DFT results

Formula  Space group  Case  Theory  Remark  Result
reaction [Co(C3H4N2)(H2O)5]²⁺ + C3H4N2 ⇌ [Co(C3H4N2)2(H2O)4]²⁺ + H2O in aqueous solution  -  ligand, in any protonation state: imidazole  r2SCAN-D4/SMD//B3LYP-D4 with 12 explicit outer waters  the same calculation in ωB97M-V/SMD missed its lab check; the method's mean absolute error on like measurements is 1.9 log units  binding constant expressed as log10 K at 25 °C 1.9
F-covered monoclinic HfO2(-111), 18.3 F atoms/nm²  -  reaction Hf* + 4 F* + pyridine(g) → Hf vacancy + HfF4(py)(g) (py = pyridine) at a top Hf atom (originally bonded to already come out onto the surface, 6.3 Å from its site, and has 6 F), 1.31 nm² cell of a rebuilt version of the surface  r2SCAN+rVV10  not checked against measurements; the surface has many rebuilt forms, and lower ones may exist; the surface is metastable, as it has a lower form  net reaction energy per atom removed 1.65 eV
amorphous InGaZnO4  -  H atom (neighbours In at 1.79 Å (which has 5 O), In at 1.79 Å (5 O); nearest O at 2.45 and 2.49 Å) at interstitial H (charge -1; as H on metal; nearest metals In at 1.8 Å, In at 1.8 Å, Ga at 2.7 Å, Ga at 3.1 Å and In at 3.2 Å)  LAK on r2SCAN geometries  such values missed their lab check, which had only other elements; a learned potential made the glass; usually not the lowest form at this charge  ²H QCC (C_Q) 0.108 MHz; electric-field-gradient (EFG) asymmetry η 0.04
NH3 adlayer on Si-terminated TaSi2(10-12)  -  surface cell area 1.53 nm²  rev-vdW-DF2  -  work function at an adsorbate density of 4.6 nm⁻² 2.62 eV; Δq_Bader per adsorbate (mean, negative for electron gain) at 4.6 nm⁻² -0.05 e; work function at an adsorbate density of 5.2 nm⁻² 2.33 eV; Δq_Bader per adsorbate (mean, negative for electron gain) at 5.2 nm⁻² -0.07 e
amorphous Si3N4 slab terminated by F (4.3 per nm²) and NH (4.3 per nm²)  -  reaction N-H* + HfCp(NMe2)3 → N-Hf(C5H5)(NMe2)2* + HNMe2 (HfCp(NMe2)3 = (cyclopentadienyl)tris(dimethylamido)hafnium), supercell area 1.16 nm², p_gas = 10 Pa  transition-state theory on r2SCAN+rVV10  not checked against measurements; its edge-sharing tetrahedra may be unusually reactive; one patch of a glass that a learned potential made; other bonds change too; the slab has a lower form  E_a,des of the gaseous product at 250 °C (Arrhenius) 0.72 eV; lg(A/s⁻¹), desorption of the gaseous product, T = 250 °C 19.8; 250 °C desorption rate constant of the gaseous product, as log10(k/s⁻¹) 12.8
AlBrI3 adsorbed on Al-terminated Al3Ta(110)  -  -  rev-vdW-DF2  a bond is so stretched that an adsorbate may be little more than its pieces; some starts fell apart, so it may be short-lived  net Bader charge of the adsorbate -1.67 e; ΔΦ (after minus before adsorption) at one adsorbate per 1.4 nm² 0.77 eV; highest unscaled harmonic adsorbate frequency ω_max 292 cm^-1
the aqueous equilibrium [TiF(OH)(H2O)4]²⁺ ⇌ [TiOF(H2O)4]⁺ + H⁺  -  -  ωB97M-V/SMD//B3LYP-D4 with no outer waters and a literature proton hydration energy  this method missed its lab check; the method's mean absolute error on like measurements is 4.1 log units  acid ionization constant (pK_a) at 25 °C -9.1; ΔG°_rxn(25 °C) -52.2 kJ mol⁻¹
H/Si(001)-(2×1) with ε∥ = −3.0%  -  neutral P atom on Si's site, 2.22 nm² surface cell  rev-vdW-DF2//r2SCAN+rVV10  r2SCAN+rVV10 missed its lab check  ΔE(9→6), negative when favorable 0.01 eV; segregation energy from the ninth atomic layer to the top atomic layer, with that site's H gone to the gas as ½ H2 (negative if favourable) -0.54 eV
adsorbate-free α-Al2O3(0001)  -  ordered monolayer of the phosphonic acid C11H25O3P (R-PO(OH)2 → RPO3H* + H*, R = undecyl, H* on a surface anion), 2.56 molecules/nm², 1 per cell  optB88-vdW on rev-vdW-DF2 geometries  not checked against measurements; protons moved, so the layer isn't quite the equation's product; includes a rearrangement of the surface  reaction energy per molecule relative to the uncoated surface and gas-phase molecules (negative = favorable) -5.51 eV
Cl at the Σ11 (113)[1-10] symmetric tilt grain boundary in fcc Rh  -  substituting on the most compressed Rh site, one solute atom per 0.84 nm²  r²SCAN  this method missed its lab check  energy of the segregated solute minus that of the solute on a substitutional site in bulk Rh -0.05 eV
In3AlAs4  P-43m  Ru_Al, atomically ordered alloy  HSE06  -  highest stable charge state 1 e; lowest value of q among the stable charge states 0.00 e
amorphous In-Ga-Zn oxide (In:Ga:Zn = 2:1:1)  -  Zn atom (bonded to 5 O; 3.18 Å from the defect) at interstitial H (charge -1; as a hydroxyl; nearest metals In at 2.6 Å, In at 2.7 Å, Zn at 2.8 Å, Ga at 2.8 Å and Zn at 3.2 Å)  HSE06 on r2SCAN geometries  such values missed their lab check; a learned potential made the glass; it may ionize in a larger cell; metals trap two of the electrons, and in HSE06 such forms are almost never as stable as charge +1  zinc-67 quadrupolar coupling C_Q -20.3 MHz